Simulation summary

HSE run on orthorhombic intermetallic Ca5MgGa2 (Fmmm), V_Mg^{0} center, supercell size: 32 atoms finished: density of states within about 0.4 eV of the Fermi level = 0.679 states/eV per atom
GGA-PBEsol run on Ta4Ru (C2/m) finished: density of states within about 0.4 eV of the Fermi level = 0.653 states/eV per atom